DFT results

At the vdW-DF-cx level, Ca2La4Co3Ni (Cm) shows a DOS within ~0.4 eV of EF of 1.202 states/eV per atom.
At the r2SCAN level, Na2SnZrTe4 (P2/m, #10) shows a density of 5.171 g/cm3, an avg. NN distance rNN of 3.034 Å, a cell parameter a of 7.706 Å, a lattice constant b of 4.316 Å, a c lattice constant of 7.776 Å and a cell angle beta (conventional cell) of 108.0 deg.
According to MACE-MPA-0 (machine-learned potential), TiIr2Ga (I4/mmm, #139) has a lowest zone-center optical phonon frequency (negative if imaginary) of 93.81 cm^-1.
According to HSE06, LuNi3Cu2 (P6/mmm, #191) has a computed Eg of 0.00 eV.